r2SCAN+U+rVV10 run on Cs2MoBrCl5 [I4mm] finished: mean on-site force constant Φii of Cs = 29 N/m, mean on-site force constant Φii of Mo = 270 N/m, mean on-site force constant Φii of Br = 71 N/m, mean on-site force constant Φii of Cl = 76 N/m
r²SCAN run on Lu3RuO7 [Amm2] finished: mean on-site force constant Φii of Lu = 208 N/m, mean on-site force constant Φii of Ru = 601 N/m, mean on-site force constant Φii of O = 201 N/m